Simulation summary

compound  space group  case  method  remark  result  experiment
MnSnSe4  C2/m  -  HSE06  doubtful: it includes the strain energy of another functional's geometry  enthalpy of formation -0.41 eV/atom  -
(010)-oriented V9Ir surface  C2/m  8.4 Å film  HSE06  -  electron work function 4.86 eV  -
Ba4Sn3GeO12  P1  -  LDA  -  calculated electronic band gap 2.24 eV  -
HfZrGa2  C2  neutral O interstitial, 32-atom cell  PBEsol  -  average DOS within approximately ±0.4 eV of the Fermi level 0.507 states/eV per atom  -
CaGaI3  C2/m  (110) surface, 19.4 Å film  PBEsol  -  calculated direct band gap 2.854 eV  -
Zr5Ge3N  P6_3/mcm  -  r2SCAN+SOC  -  average DOS within approximately ±0.4 eV of the Fermi level 0.429 states/eV per atom  -
GeSi4C2  Cm  neutral Ge_i, 42-atom cell  r2SCAN  -  average DOS within approximately ±0.4 eV of the Fermi level 0.148 states/eV per atom  -
alpha-molybdenum trioxide  Pnma  Ge_O (site 1 of 3), 8.33% Ge  optPBE-vdW  -  calculated HOMO-LUMO gap 0.000 eV  -
Mg3Ag2Al7  R-3m  -  PBEsol  -  average DOS within approximately ±0.4 eV of the Fermi level 0.344 states/eV per atom  -
WRuCo2  P4/mmm  -  r2SCAN  -  lattice parameter a 3.645 Å; unit-cell parameter c 3.691 Å  -
Sc2S3 (scandium(III) sulfide)  R-3  neutral V_Sc (site 3 of 3), 30-atom cell  PBEsol+SOC  doubtful: the moment doesn't fit the electron count, so bands are partly filled on this k-mesh  net spin magnetic moment per cell 1.266 μ_B; maximum site-projected spin moment 0.140 μ_B; maximum absolute site-resolved orbital moment m_orb 0.002 μ_B  -
Ag4TiTe4  I-42m  -  optB88-vdW  -  enthalpy of formation -0.22 eV/atom  -
FrLi2As  -  (010)-oriented film, about 14 Å thick (on the ordered crystal's own axes), with Ag for the outermost Li  PBEsol  -  ionization potential 3.06 eV  -
Mo5Cr3N8  Pmm2  -  PBEsol  -  average DOS within approximately ±0.4 eV of the Fermi level 0.562 states/eV per atom  -
fluorite-type AuIn2  -  -  r2SCAN  -  lattice parameter a 6.574 Å  a = 6.515 Å (fluorite type)
(11-20)-oriented In4GaAsSb4 surface  R3m  6.7 Å film  r2SCAN  -  mean nearest-neighbour distance 2.719 Å; film thickness (nucleus to nucleus) 5.221 Å; minimum nearest-neighbour distance 2.615 Å  -
(001)-oriented B20 nickel monosilicide surface  P2_13  6.7 Å film  BLYP  doubtful: it includes the strain energy of another functional's geometry  specific surface energy 0.15 J/m²  -
CaGa2SiN4  I-42m  -  PBEsol+D3(BJ)  -  calculated largest gap near EF 1.812 eV; calculated HOMO-LUMO gap 1.812 eV  -
(10-10)-oriented Ni6Ge2Si surface  P-62m  22.2 Å film  PBEsol  -  electron work function 4.94 eV  -
ordered Ge0.375Si0.625  I-42m  Sn_Ge (site 1 of 2), 1 in 24  HSE06  doubtful: it includes the strain energy of another functional's geometry  substitutional energy 0.49 eV  -
WPt3  P6_3/mmc  -  r2SCAN+SOC  -  average DOS within approximately ±0.4 eV of the Fermi level 0.590 states/eV per atom  -
V3Cr3Mn2  Pmmm  neutral Vac_V (site 3 of 3), 32-atom cell  r2SCAN+rVV10  -  average DOS within approximately ±0.4 eV of the Fermi level 0.717 states/eV per atom  -
ordered W0.5Mo1.5C  P2  neutral O_i, 24-atom cell  mBEEF  -  average DOS within approximately ±0.4 eV of the Fermi level 0.550 states/eV per atom  -
CeNi2Si2  I4/mmm  neutral V_Ce, 25-atom cell, from the pure elements  r2SCAN+rVV10  -  formation energy E_f 5.08 eV  -